Calculated properties

r²SCAN+rVV10 predicts that Y2MoO3(SeO3)3 in P-1 has a formation energy of -2.1 eV/atom. DFT (r2SCAN) gives YCuSb2 in P4/nmm a formation energy of -0.7 eV/atom. hybrid DFT (HSE06) gives Ba4SiBr4 in C2/m a formation energy of -1.8 eV/atom. DFT (r2SCAN) predicts that ScZrPt6 in P4/mmm has a formation energy of -1.1 eV/atom. r²SCAN+rVV10 gives Cs2Li2TiO4 in P-1 a formation energy of -2.5 eV/atom. DFT (r2SCAN) gives Y3AlN in Pm-3m a formation energy of -1.1 eV/atom. DFT (r2SCAN) predicts that SmRh in Pm-3m has a formation energy of -0.8 eV/atom. r²SCAN+rVV10 gives Rb2HgAsI6 in Fm-3m a formation energy of -0.8 eV/atom. r²SCAN+rVV10 gives Ag2SbTe3 in Immm a formation energy of -0.1 eV/atom. DFT (r2SCAN) predicts that LaCu6Ag6 in Immm has a formation energy of 0.0 eV/atom. r²SCANh predicts that K3SmSb2O6 in P-3m1 has a formation energy of -2.2 eV/atom. r²SCAN+U predicts that BaCr3(P2O7)2 in P21/c has a formation energy of -2.5 eV/atom. DFT (r2SCAN) predicts that NbPd5Ag2 in I4/mmm has a formation energy of -0.3 eV/atom. DFT (r2SCAN) predicts that CaCd(CO3)2 in R-3 has a formation energy of -2.0 eV/atom. r²SCAN+U predicts that CaZn3Ti4O12 in Im-3 has a formation energy of -2.8 eV/atom. r²SCAN+rVV10 gives PbSc2Te4 in Pnma a formation energy of -1.1 eV/atom.